First-principles data

RbLiMoO4 (Cc), (31-1) surface, ending in O over O / DFT-r2SCAN / mean surface energy: 0.35 J/m² / filled surface states above valence top: 0.70 eV / mean tensile surface stress averaged over directions: 0.1 N/m
Sc₂V₂O₇ (P1̄), (100) surface plane, half a layer of O termination above O and V, from the bulk band edges / r2SCAN+U / ionization energy: 5.75 eV
LaCoB₃O₇ (Cmme), (021) surface plane, O termination above 2 Co and, on the other side, BO₃ termination above B / r2SCAN+U / mean surface energy: 1.28 J/m² / empty surface states below conduction bottom: 0.39 eV / mean tensile surface stress averaged over directions: 0.3 N/m
cubic ZrPt₃, (100) surface plane, half a layer of Pt termination above ZrPt / DFT-r2SCAN / outer atoms move out from slab middle (Pt): -0.25 Å